We ran r2SCAN on a (11-20) slab of NiAgCu4 (space group P-3m1) (7.8 Å thin film) and found that its electron work function is 4.3 eV.
We ran r2SCAN on a (10-10) slab of ordered Ba0.5Ca0.5F (space group R-3m) (3.8 Å thin film) (remark: doubtful) and found that its electron work function is 2.5 eV.
We ran r2SCAN on a (101) slab of W4Ir5Zn (space group P4/mmm) (11.0 Å thin film) and found that its electron work function is 4.5 eV.
When a (110) slab of Sc2ZrPd (space group P4/mmm) (9.3 Å thin film) is calculated with HSE06, the electron work function is 3.4 eV.
When a (100) slab of Pd2Ni (space group C2/m) (9.8 Å thin film) is calculated with r2SCAN, the electron work function is 4.7 eV.
We ran HSE06 on a (10-10) slab of Mg6PtAg2 (space group P-3m1) (12.2 Å thin film) and found that its electron work function is 3.7 eV.
We ran r2SCAN on a (110) slab of Nb2FePd (space group P4/mmm) (7.9 Å thin film) and found that its electron work function is 4.1 eV.
When a (10-10) slab of BaCrS3 (space group P63/mmc) (5.7 Å thin film) is calculated with PBEsol, the electron work function is 4.0 eV.
We ran BEEF-vdW on a slab cut parallel to the (10-10) plane of Mn2Ge (thickness ≈ 14 Å, Ni substituted for the outermost Mn) and found that its electron work function is 5.0 eV.
When a (110) slab of Ta5W4Cu (space group P4/mmm) (9.1 Å thin film) is calculated with LDA, the electron work function is 4.6 eV.
When the (100) surface of TaAs2 (space group I4/mmm) (10.2 Å film) is calculated with r2SCAN+SOC, the electron work function is 4.4 eV.
When the (11-20) surface of MgScAu2 (space group P63/mmc) (11.3 Å film) is calculated with HSEsol, the electron work function is 4.0 eV.
We ran TASK on a (10-10) slab of MgLaAu2Zn2 (space group P-3m1) (15.5 Å thin film) and found that its electron work function is 3.8 eV.
We ran LDA on a (010) slab of PdSnS (space group Pca21) (18.3 Å thin film) and found that its electron work function is 4.4 eV.
We ran r2SCAN on a slab cut parallel to the (110) plane of Mn2CoZn (thickness ≈ 8 Å, Ge substituted for the outermost Zn) (remark: doubtful) and found that its electron work function is 4.6 eV.
We ran LDA on a (100) slab of Sc4Ge2O (space group I4/mmm) (6.2 Å thin film) and found that its electron work function is 3.5 eV.
When a slab cut parallel to the (110) plane of CaNbRh2 (~9 Å thick, indexed on the ordered crystal's axes, outermost Ca replaced by Sr) is calculated with PBEsol, the electron work function is 3.2 eV.
When a (11-20) slab of Co4PdNi (space group P3m1) (3.8 Å thin film) is calculated with HSE06 (remark: doubtful: the run may have ended in a false, metastable or unconverged electronic or spin state), the electron work function is 4.5 eV.
We ran LDA on the (001) surface of Ti3B3N (space group Cmcm) (7.5 Å film) and found that its electron work function is 4.1 eV.
When a slab cut parallel to the (001) plane of Ti2Rh3 (thickness ≈ 8 Å, Ir substituted for the outermost Rh) is calculated with LDA, the electron work function is 5.0 eV.
When a (111) slab of cobalt (space group Fm-3m) (4.0 Å thin film) is calculated with MVS (remark: doubtful), the electron work function is 5.1 eV. When Co (fcc, Fm-3m) is measured, the work function is 5 eV.
We ran HSE06 on a (001) slab of molybdenum disilicide (space group Pnma) (8.4 Å thin film) and found that its electron work function is 3.7 eV. In the lab, MoSi2 (I4/mmm) shows a work function of 4.73 eV.
We ran SCAN+rVV10 on a (001) slab of TiGa (space group I41/amd) (4.8 Å thin film) and found that its electron work function is 4.1 eV.
We ran HSE06 on a slab cut parallel to the (010) plane of PtPd4Bi (~8 Å thick, indexed on the ordered crystal's axes, outermost Pd replaced by Au) and found that its electron work function is 5.0 eV.